Simulation summary

epitaxial Pt film lattice-matched in plane to bare Ti-terminated TiN(111), 2 monolayers by r2SCAN+rVV10 (remark: the slab's magnetism may be an artefact) => work function 5.84 eV, minimum first-layer–substrate Ti distance 2.64 Å, average Bader charge of the first-layer atoms -0.61 e, absolute value of the Hirshfeld-projected spin moment per atom, top layer 0.00 Bohr magnetons, d-band centre of the outermost atomic layer, referenced to the Fermi energy -1.76 eV
amorphous In-Ga-Zn oxide (In:Ga:Zn = 1:1:4), In atom (neighbours O at 2.13, 2.22, 2.22 and 2.25 Å; H at 1.95 Å; nearest metal Zn at 3.15 Å; 1.95 Å from the defect) at an O vacancy holding one H (charge 0; as H on metal; the missing O was bonded to 2 In and 2 Zn; nearest metals In at 1.9 Å, In at 2.2 Å, Zn at 2.3 Å, Zn at 2.5 Å and In at 3.5 Å) by HSE06 on r2SCAN geometries (remark: a learned potential made the glass; it may ionize in a larger cell; this form is never the stable one in HSE06) => N_s↑ − N_s↓ in the atom's PAW sphere 0.040 electrons, atomic p spin population (PAW sphere) 0.045 electrons, n_d↑ − n_d↓ in the atom's PAW sphere 0.009 electrons
solid SnF4 (I4/mmm), etch reaction SnF4(s) + 4 HCl(g) → SnCl4(g) + 4 HF(g) by RPBE//r2SCAN+rVV10 (remark: only r2SCAN+rVV10 has a lab check's verdict) => energy change of the overall reaction per etched atom -1.07 eV
Mo (Im-3m), Au on Mo's site at the top of the slip by 1/2[1-11] on (110) by r2SCAN meta-GGA (remark: not checked against measurements) => segregation energy at the site closest to the fault plane (negative = bound) -1.028 eV, change in fault energy per 1% of sites, estimated for a dilute random solid solution -52.6 mJ/m²
gaseous [TaF5]2, name: tantalum pentafluoride dimer by ωB97M-V//ωB97X-D3(BJ) (remark: not checked against measurements; probably too low, as the hole spreads too widely) => IP_vert 15.03 eV
gas-phase reaction GaCl2(NiPr2) → GaHCl2 + iPrN=CMe2 by PBE0-D3(BJ) (remark: not checked against measurements) => enthalpy of activation at 298 K (one step) 141.2 kJ/mol, single-step entropy of the transition state relative to the reactants at 298 K and 1 bar -6 J/(mol K)
amorphous InGaZnO_x (In/Ga/Zn molar ratio 2/2/1), O atom (bonded to 1 In, 1 Ga and 1 Zn; 3.06 Å from the defect) at interstitial H (charge -1; as H on metal; nearest metals In at 1.7 Å, Ga at 2.5 Å, Ga at 2.6 Å, Zn at 3.2 Å and Ga at 3.3 Å) by LAK on r2SCAN geometries (remark: such values missed their lab check; a learned potential made the glass; usually not the lowest form at this charge; includes a lasting rearrangement of the glass; the sign means little, as η is near 1) => oxygen-17 quadrupolar coupling C_Q -3.08 MHz
charge-compensated Gd/Si co-doped polar orthorhombic Hf0.5Zr0.5O2 (Pca2_1) with Gd on 12.5% and Si on 6.25% of cation sites and vacancies on 3.12% of O sites, stress-free, one quasi-random Hf13Zr13Gd4Si2O62 cell, lowest unconstrained path found for polarization reversal in 32 formula units by HSE06 on r2SCAN+rVV10 geometries (remark: a more distorted form of the stress-free polar phase is lower; 4f levels left out) => theoretical bandgap energy (at the transition state) 5.08 eV
sinoite (Si2N2O), V(Si)–O(N) complex, charge -2, spin 1/2, about C1 symmetry, nucleus: Si with 2 O at 1.65 to 1.67 Å and 2 N at 1.66 to 1.75 Å, part of the defect, 1.66 Å from the atom with the most spin by HSE06 hybrid DFT (remark: the isotropic part lacks core polarization) => isotropic part of the ²⁹Si hyperfine tensor 21.9 MHz, anisotropic ²⁹Si hyperfine constant b (A∥ = a + 2b) -2.54 MHz
B-doped polar orthorhombic Hf0.5Zr0.5O2 (Pca2₁) with B on 6.25% of cation sites and charge-compensating vacancies on 1.56% of O sites, stress-free, one quasi-random Hf15Zr15B2O63 cell by r2SCAN+rVV10 => effective coordination number (ECN) of O 3.1, average length of bonds to O 2.057 Å
diamond cubic Si (Fd-3m), Pd on Si's site, charge -1, spin 1/2, about C1 symmetry, nucleus: Si with 4 Si at 2.35 to 2.38 Å, 3.67 Å from the atom with the most spin, mean of 2 alike by PBEsol on HSE06 geometries (remark: not the lowest state that a search found; the ground state is unsure; rough, as it's sensitive to the k-mesh; the isotropic part lacks core polarization) => isotropic part of the ²⁹Si hyperfine tensor -11.6 MHz, anisotropic ²⁹Si hyperfine constant b (A∥ = a + 2b) -1.74 MHz
a-Al2O3 (7.2 OH/nm²), reaction [C2H2N3]* + Mo(CO)6 → [C2H2N3]Mo(CO)5* + CO at a full inhibitor layer of 1,2,4-triazole (bound by triazole + OH* → C2H2N3* + H2O; 2.7 per nm²), 1.11 nm² cell, gas at 10 Pa by transition-state theory on r2SCAN+rVV10 (remark: not checked against measurements; an unconfirmed saddle; one patch of a glass that a learned potential made; the slab has a lower form; with estimated vibrations) => base-10 logarithm of the Arrhenius A factor for reaction from the adsorbed precursor state in s⁻¹ at 250 °C 12.8, lg(k/s⁻¹) for the reaction starting from the adsorbed state, 250 °C -3.3
lone K adatom on a suspended 1T-PtSe2 sheet, one layer thick, with a single Pt vacancy by rev-vdW-DF2 on r2SCAN+rVV10 geometries (remark: the same calculation in r2SCAN+rVV10 missed its lab check; a much deeper state that heals the lattice may be missing) => adsorption energy at the most stable site, relative to the isolated atom (positive = bound) 2.58 eV, energy at the most stable site relative to an adatom on the pristine sheet -0.80 eV
CH2NC(ads) → CH2(ads) + CN(ads) on W(110) by optB88-vdW//rev-vdW-DF2 (remark: the same calculation in rev-vdW-DF2 missed its lab check) => transition-state energy relative to the adsorbed reactant 0.58 eV
parallel-stacked bilayer H-MoTe2 (AbA BcB), under a vertical pressure of 4 GPa, sites lettered from the bottom, anions in capitals by r2SCAN+rVV10 (remark: not checked against measurements) => VBM at Γ relative to the vacuum level above -4.730 eV, contribution of layer 1 from the bottom to the valence band maximum 47 %, contribution of layer 2 from the bottom to the valence band maximum 53 %, CBM energy at the K point referenced to the top-surface vacuum level -4.051 eV, contribution of layer 1 from the bottom to the conduction band minimum 100 %, contribution of layer 2 from the bottom to the conduction band minimum 0.00 %
hydrogenated amorphous silicon carbonitride (SiCN:H) with 39% H (modelled as Si36N22C28H54), reaction Si-C + H2 → Si-H + H-C of one molecule with one Si-C bond, at one 1.95 Å bond picked for a low transition state, with the attacked Si bonded to 2 N and 2 C, and the leaving C to 1 H and 3 Si at angles of 85°, 108° and 122° to the bond by transition-state theory on r2SCAN+rVV10 (remark: not checked against measurements; the glass is a bond-switching model; may be several orders of magnitude too high; no tunnelling or back reaction) => log10 of the rate constant in s⁻¹ from the pre-reaction complex at 25 °C -22.5, log₁₀ of the pseudo-first-order rate constant per bond in s⁻¹, in equilibrium with gas at 1 bar and 25 °C -24.7
D03 LaMg3 by PBEsol + Boltzmann transport with electron-phonon scattering (remark: the same calculation in r2SCAN missed its lab check on Hall coefficients for a constant mean free path) => ordinary low-field Hall coefficient R_H at 295 K (negative for electrons) -3.82 ×10⁻¹⁰ m³/C, Hall mobility limited by electron-phonon scattering at T = 295 K 19 cm2/V·s
gaseous B(PH3), name: (phosphine)boron by PBE0-D3(BJ)//ωB97X-D3(BJ) (remark: a ground state's spin is unsure) => E_el(quartet) − E_el(doublet) 0.13 eV
non-crystalline InGaZnO4, O atom (bonded to 1 In, 1 Ga and 2 Zn; 2.74 Å from the defect) at interstitial H (charge -1; as H on metal; nearest metals Zn at 1.7 Å, Zn at 1.8 Å, In at 2.2 Å, Zn at 2.5 Å and In at 3.2 Å) by LAK on r2SCAN geometries (remark: such values missed their lab check; a learned potential made the glass; usually not the lowest form at this charge) => oxygen-17 quadrupolar coupling C_Q -2.03 MHz
vacancy-compensated antipolar Pbca-HfO2 (6.25 cation% Gd, 3.12 cation% Ce, 1.56% of O sites vacant), stress-free, one quasi-random Hf29Gd2CeO63 cell by r2SCAN meta-GGA (remark: not checked against measurements) => ΔE relative to the polar Pca2_1 phase -8.5 meV per formula unit
freestanding ZrO2 membrane with (101) faces and 8 cation layers, derived from the polar oIII polymorph (Pca2_1), polar axis c, with 1 × (O replaced by N on the positive face and H⁺ added on the negative face) per 37 Å² cell by r2SCAN on r2SCAN+rVV10 geometries (remark: not checked against measurements; sensitive to the arrangement of H) => vacuum level step across the film (positive-polarization side minus negative-polarization side) 0.44 eV
EtNH2 adsorbed on amorphous HfO2 with 6.7 OH per nm², coverage 0.84 per nm², intact by ωB97M-V//r2SCAN+rVV10 (remark: not checked against measurements; one small patch, and a learned potential made the glass) => E_slab+ads − E_slab − E_ads,free -1.40 eV
hexagonal MoSi2(10-11) surface (Si-terminated) containing one B-on-Mo point defect at a depth of 1.7 Å, B relaxes off the site by rev-vdW-DF2 => perpendicular height of boron measured from the outermost atoms of the clean surface -0.14 Å, deviation of the boron atom from the regular lattice position 2.05 Å, distance between B and the closest Si atom 1.99 Å, net Bader charge of B -1.46 e, maximum host-atom displacement 0.61 Å
an extra Cd atom in amorphous InGaZnO4, charge +2, mean over cells by r2SCAN meta-GGA (remark: not checked against measurements; a learned potential made the glass; a lower path may be missing) => overall barrier to travel 10 Å from the most stable position 2.90 eV
the bcc W(110) / 3 atomic planes of Ta-terminated rock-salt TaN(111) / bcc W(110) junction, listed from the bottom up, matched at 6:5:6 surface cells, strained by up to 1.3%, each crystal's close-packed rows turned from the last one's by 19° then 19° by LAK + Landauer transport (remark: the same calculation in r2SCAN missed its lab check on sharp joins of pure metals; an idealized interface) => area-normalized resistance 2.92 fΩ m², R̄ 67.8 %, ballistic Landauer conductance per unit area 0.2323 ×10¹⁵ S/m²
gaseous MnCpF⁻, septet, anion of: (cyclopentadienyl)fluoromanganese by ωB97M-V//ωB97X-D3(BJ) (remark: a ground state's spin is unsure; the ion may have a lower form) => septet → quintet electronic energy change ΔE_el -0.31 eV
gas-phase dissociative electron attachment e⁻ + TiCpF → TiCp + F⁻ by r2SCAN-D4//ωB97X-D3(BJ) (remark: not checked against measurements; a ground state's spin is unsure) => reaction threshold energy from thermochemistry at 0 K 3.50 eV
wurtzite GaN (P63mc), vacancy of N next to interstitial H, charge +1, spin 1/2, about Cs symmetry, nucleus: Ga with 4 N at 1.94 to 1.95 Å, 3.12 Å from the atom with the most spin, mean of 2 alike by HSE06 hybrid DFT (remark: this charge is never the stable one; the sign means little, as η is near 1) => ⁶⁹Ga quadrupole coupling constant 5.28 MHz, η 0.96
shorted thin-film capacitor of wurtzite-structured AlN(0001) with Co-terminated CoSi2(001) as top and bottom electrodes, 8 cation planes thick, fluorite-type CoSi2 strained to fit the film, abrupt single-domain model, planes counted from the interface that the polarization points away from by r2SCAN+rVV10 (remark: not checked against measurements; an electrode reconstructed) => cation ⟨q_Bader⟩ in cation layer 1 2.40 e, cation ⟨q_Bader⟩ in cation layer 2 2.40 e, cation ⟨q_Bader⟩ in cation layer 3 2.40 e, cation ⟨q_Bader⟩ in cation layer 4 2.40 e, cation ⟨q_Bader⟩ in cation layer 5 2.40 e, cation ⟨q_Bader⟩ in cation layer 6 2.40 e
dimerized (100) surface of Si0.5Ge0.5 with (2×1) periodicity and one chlorine atom adsorbed on each dimer atom, surface Cl atom (bonded to Ge; 0.1 Å below the surface's top heavy atom; one of 4 alike) by r2SCAN+rVV10 (remark: one random arrangement of the alloy) => Cl–Ge bond length 2.16 Å
isolated neutral Lu–Au atom pair, lowest electronic state found, spin-unrestricted by scalar-relativistic r2SCAN => mean-square total spin ⟨S²⟩ at a distance of 0.45 Å 2.01, mean-square total spin ⟨S²⟩ at a distance of 0.5 Å 0.00, mean-square total spin ⟨S²⟩ at a distance of 0.6 Å 1.01, mean-square total spin ⟨S²⟩ at a distance of 0.7 Å 2.01, mean-square total spin ⟨S²⟩ at a distance of 0.8 Å 2.06, mean-square total spin ⟨S²⟩ at a distance of 0.9 Å 2.02
the aqueous equilibrium [Ni(H2O)6]²⁺ + C3H2O4²⁻ ⇌ [Ni(C3H2O4)(H2O)4] + 2 H2O, ligand, in any protonation state: malonate by LC-ωPBE-D3(BJ)/SMD//B3LYP-D4 with no outer waters (remark: the same calculation in ωB97M-V/SMD missed its lab check; the method's mean absolute error on like measurements is 8.8 log units) => decadic logarithm of the complexation constant at 25 °C 15.3